crystal & symmetry & case & functional & remark & formation energy [eV/atom] \\
\hline
B2NP & #187 & - & PBEsol & doubtful: it includes the strain energy of another functional's geometry & 0.14 \\
Ru2CaPbO6 & #121 & - & PBE & doubtful: it includes the strain energy of another functional's geometry & -1.31 \\
Sc2YAlO6 & #155 & - & PBE & - & -3.20 \\
WMoGe2Si2 & P4mm & - & LDA & doubtful: it includes the strain energy of another functional's geometry & -0.29 \\
Sn2Al2Ba3 & #71 & - & rVV10 & doubtful: it includes the strain energy of another functional's geometry & -0.54 \\
FeIn2S4 & Fd-3m & spins ferromagnetic & PBEsol & - & -0.49 \\
PbCdTe2 & C2/m & - & r2SCAN & doubtful: it includes the strain energy of another functional's geometry & -0.45 \\
Ni5PtFe2 & #47 & - & PBE & - & -0.12 \\
Sn2AuPd5 & #38 & - & WC & doubtful: it includes the strain energy of another functional's geometry & -0.44 \\
InAlSb2 & F-43m & - & PET-MAD-S 1.6+D3(BJ) (machine-learned potential) & - & -0.20 \\
Cd2SSe & P4/mmm & - & SevenNet-0 (machine-learned potential) & - & -0.48 \\
Co5Ge2Si3 & C2/m & - & r2SCAN & doubtful: it relaxed to a cell whose proportions differ from the given one's by over 8% & -0.14 \\